Ac₂S₂Te (10-11) (space group P-3m1, trigonal) (11.1 Å thin film) was studied in HISS, where its calculated band gap Eg equals 1.82 eV.
Within HSE06, the (10-10) surface plane of Sc₂ZrN₃ (scandium zirconium nitride) (space group P-3m1, trigonal) (13.8 Å thin film) is found to have a calculated band gap Eg of 0.00 eV.
The (100) surface plane of NiAu₂In intermetallic (space group I4/mmm, tetragonal) (6.1 Å thin film) was studied in LDA, where its calculated band gap Eg equals 0.00 eV.
Within MS-B86bl, the (100) surface of CaPt2Ga2 (space group I4/mmm) (4.1 Å film) is found to have a calculated band gap Eg of 0.00 eV.